Calculated properties

Q: What does r2SCAN+D3(BJ) give for HfSn₄S₆Se₄ (space group P3m1) ((0001) plane strained biaxially by -1.5%) (remark: without LO-TO splitting)?
A: The maximum zone-center phonon frequency (no LO-TO splitting) is 363 cm⁻¹.

Q: What does r2SCAN+D3(BJ) give for Hf₂TeSe (space group Imma)?
A: The ρ_calc is 10.12 g cm⁻³, the average nearest-neighbor distance ⟨d_NN⟩ is 2.782 Å, the lattice constant a is 5.078 Å, the b is 5.122 Å, the c lattice constant is 14.21 Å and the average distance from Te to its 5 nearest neighbors is 2.961 Å.

Q: What does PBEsol give for MoP (space group P-6m2)?
A: The mean density of states in a window of roughly ±0.4 eV centred on E_F is 0.397 states/eV per atom.

Task: estimate the AM05 result for BaRu₂C₂ (space group I4/mmm) (remark: without LO-TO splitting).
Answer: maximum zone-center phonon frequency (no LO-TO splitting) 547 cm⁻¹